r2SCAN predicts that CuAgMo3Ti3 (space group R3, #146) has a ρ_calc of 8.073 g/cm^3, an average nearest-neighbor distance of 2.527 Å, a unit cell dimension a of 7.012 Å, a lattice parameter c of 8.736 Å and an average distance from the Ag site to its 12 nearest neighbors of 2.801 Å.
BLYP predicts that ordered ZrIn0.5Al0.5 (space group P4/mmm, #123) has a density of states N(E) averaged over approximately E_F ± 0.2 eV of 0.760 states/eV per atom and a ⟨v_F⟩ of 3.823 10⁵ m/s.
SevenNet-0 (machine-learned potential) gives Sc3LaS4 (space group Pm-3m, #221) a mean atomic volume of 20.1 A^3/atom.
LDA gives CsGeFBr2 (space group P2_1/m, #11) a mean atomic volume of 26.9 A^3/atom.
r2SCAN predicts that Ni5Zr (space group Cmmm, #65) has a ρ_calc of 8.848 g/cm^3, an average nearest-neighbor distance of 2.492 Å, a unit cell dimension a of 3.665 Å, a b of 10.72 Å, a lattice parameter c of 3.677 Å and an average distance from the Ni site to its 12 nearest neighbors of 2.566 Å.
r2SCAN predicts that NiAuMn (space group I4mm, #107) (remark: not the ground state) has a ΔE_f of -0.17 eV/atom.
r2SCAN gives antiperovskite InSc3N (-2.4% strain applied along the [110] axis) a density of states N(E) averaged over approximately E_F ± 0.2 eV of 0.466 states/eV per atom, an energy difference ΔE with respect to the unstrained lattice of 7.095 meV atom⁻¹ and an applied uniaxial stress (σ > 0 for tension) of -5.486 GPa.
PBEsol predicts that VSe (space group P6_3/mmc, #194) ((0001)-plane biaxial strain: -2.4%, cell clamped out of plane) (remark: not the ground state; without LO-TO splitting) has a highest Γ-point phonon frequency of 271 1/cm.